Simulation summary

CoPbO6At (P312), neutral O vacancy, 27-atom cell by HSE06 (remark: doubtful) => calculated widest gap in the density of states around EF 1.038 eV
Cd5Hg3S8 (P3m1), Te substituting for S (site 3 of 8), 1 in 24 by HSE06 => calculated gap between the highest occupied and lowest unoccupied levels 1.012 eV